DFT results

formula  case  method  remark  result
BF₃ adsorbed on dehydrated a-SiO₂ with strained, exposed Si sites and a free OH density of 1.4 nm⁻²  non-dissociative adsorption, θ = 0.69 nm⁻²  r2SCAN+rVV10  this method missed its lab check; one small patch, and a learned potential made the glass; the surface is metastable, as it has a lower form; at best metastable, as a reacted form is lower in r2SCAN+rVV10  adsorption energy, negative when adsorption is favourable -0.79 eV
atomic Cl adsorbed on θ-TaN(0001), with a full layer of NH in the places of the next N  adsorbate density 1.12 nm^-2  rev-vdW-DF2  not checked against measurements; an idealized termination  adsorption energy, negative when adsorption is favourable -2.48 eV; adsorption energy relative to ½ Cl₂ -1.06 eV
cyclic surface species cyclo[CH₂CH₂CH₂CH₂CH₂] on the mixed hafnium/nitrogen-terminated HfN(100) face  -  RPBE//rev-vdW-DF2  the same calculation in rev-vdW-DF2 missed its lab check; the program warned about an electronic state  surface binding energy of the adsorbate, E_b (negative if bound) 0.28 eV; formation energy referenced to gas-phase CH₄ and H₂ 4.38 eV
atomic H adsorbed on Ru(0001), with a full layer of H in fcc hollows  adsorbate density 0.99 nm^-2  r2SCAN+rVV10  not checked against measurements  adsorption energy, negative when adsorption is favourable -2.10 eV; adsorption energy relative to ½ H₂ 0.24 eV